Simulation summary

With r2SCAN meta-GGA, we obtain for a Ga atom (bonded to 5 O at 1.88 to 2.06 Å) in amorphous mixed oxide of indium, gallium and zinc in the atomic proportions 1:4:1 (defect-free, quenched sample 3) (remark: such values missed their lab check; a learned potential made the glass) a ⁷¹Ga C_Q of -18.7 MHz and an asymmetry parameter of the nuclear quadrupole interaction of 0.82.
Calculations on a Ga atom (bonded to 4 O; 3.66 Å from the defect) at interstitial H (charge -1; as H on metal; nearest metals Zn at 1.6 Å, Zn at 1.6 Å, Ga at 2.7 Å, Ga at 3.0 Å and Ga at 3.4 Å) in amorphous Ga-Zn oxide (Ga:Zn = 1:1) with r2SCAN meta-GGA (remark: such values missed their lab check; a learned potential made the glass; usually not the lowest form at this charge; includes a lasting rearrangement of the glass) yield a ⁷¹Ga C_Q of -17.5 MHz and an asymmetry parameter of the nuclear quadrupole interaction of 0.82.
With HSE06 on r2SCAN geometries, we obtain for a Ga atom (bonded to 4 O at 1.87 to 1.94 Å) in amorphous Ga-Zn mixed oxide with a molar Ga-to-Zn ratio of 2:1 (defect-free, quenched sample 6) (remark: such values missed their lab check; a learned potential made the glass) a ⁷¹Ga C_Q of 30.9 MHz.
Calculations on a Ga atom (bonded to 5 O; 3.98 Å from the defect) at an O vacancy (charge +2; the missing O was bonded to 1 In, 1 Ga and 1 Zn; nearest metals Zn at 2.3 Å, In at 2.4 Å, Ga at 2.6 Å, In at 3.0 Å and In at 3.2 Å) in amorphous mixed oxide of indium, gallium and zinc in the atomic proportions 2:3:1 with HSE06 on r2SCAN geometries (remark: such values missed their lab check; a learned potential made the glass; includes a lasting rearrangement of the glass) yield a ⁷¹Ga C_Q of 9.5 MHz.